Calculated properties

| crystal | space group | method | volume [Å^3/atom] |
|---|---|---|---|
| Ag3TaS4 | P-43m, #215 | r2SCAN | 28.1 |